- TiAl3 [I4/mmm], dilute Ni solute: r2SCAN meta-GGA (remark: it replaces Al; with a chemical potential of -0.34 eV for the replaced atom) solution energy relative to the elemental solute -0.57 eV
- C15 TaCo2, V in dilute solid solution: r2SCAN meta-GGA (remark: it replaces Ta; with a chemical potential of -0.41 eV for the replaced atom) solution energy relative to the elemental solute -0.33 eV
- Sc3Fe2Si3 (scandium iron silicide) [#63], P in dilute solid solution: r2SCAN meta-GGA (remark: it replaces Si; with a chemical potential of -1.07 eV for the replaced atom) solution energy relative to the elemental solute -2.37 eV
- Sr2CuMnO3S [#129], Al in dilute solid solution: r2SCAN meta-GGA (remark: it replaces Mn; with a chemical potential of -2.03 eV for the replaced atom) solution energy relative to the elemental solute -4.75 eV
- ThSi2-type YSi2, Pt in dilute solid solution: r2SCAN meta-GGA (remark: it replaces Si; with a chemical potential of 0.0 eV for the replaced atom) solution energy relative to the elemental solute -3.41 eV
- alpha-CuInSe2, Te in dilute solid solution: r2SCAN meta-GGA (remark: it replaces Se; with a chemical potential of -0.87 eV for the replaced atom) solution energy relative to the elemental solute -0.36 eV
- Mg2NiRh5B2 (magnesium nickel rhodium boride) [#127], Hf in dilute solid solution: r2SCAN meta-GGA (remark: it replaces Mg; with a chemical potential of -1.52 eV for the replaced atom) solution energy relative to the elemental solute -3.11 eV
- V8C7 (vanadium carbide) [#212], dilute Ba at the vanadium position: r2SCAN meta-GGA (remark: with a chemical potential of -1.21 eV for the replaced atom) solution energy relative to the elemental solute 8.07 eV